crystal; symmetry; method; result
Y5In2Ga2; Cmce; DFT-r2SCAN; "average Bader volume per Y atom 18.6 Å3; average Bader volume per In atom 41.0 Å3; average Bader volume per Ga atom 33.1 Å3"
tetragonal Al9Fe2Y; I41/amd, #141; DFT-r2SCAN; "average Bader volume per Y atom 16.9 Å3; average Bader volume per Fe atom 28.4 Å3; average Bader volume per Al atom 12.7 Å3"
tetragonal GaZn3Rh4; I4/mmm, #139; DFT-r2SCAN; "average Bader volume per Rh atom 16.1 Å3; average Bader volume per Zn atom 10.4 Å3; average Bader volume per Ga atom 10.8 Å3"
Tl2NpPuS4; P2/m; r2SCAN+rVV10; "average Bader volume per Tl atom 30.4 Å3; average Bader volume per Np atom 20.9 Å3; average Bader volume per Pu atom 20.6 Å3; average Bader volume per S atom 28.5 Å3"
monoclinic Al3AgBa2; Cm, #8; DFT-r2SCAN; "average Bader volume per Ba atom 30.8 Å3; average Bader volume per Ag atom 33.3 Å3; average Bader volume per Al atom 26.9 Å3"
orthorhombic Bi3In3Sr2; Pmmm, #47; r2SCAN+rVV10; "average Bader volume per Sr atom 19.7 Å3; average Bader volume per In atom 29.9 Å3; average Bader volume per Bi atom 37.2 Å3"
NaCl3; Pnma; DFT-r2SCAN; "average Bader volume per Na atom 10.6 Å3; average Bader volume per Cl atom 28.3 Å3"
cubic GaCuPt6; Fm-3m, #225; DFT-r2SCAN; "average Bader volume per Pt atom 16.2 Å3; average Bader volume per Cu atom 10.0 Å3; average Bader volume per Ga atom 10.1 Å3"